Computed values

With DFT (r2SCAN), we obtain for CaAgGe in P-62m a formation energy of -0.45 eV per atom.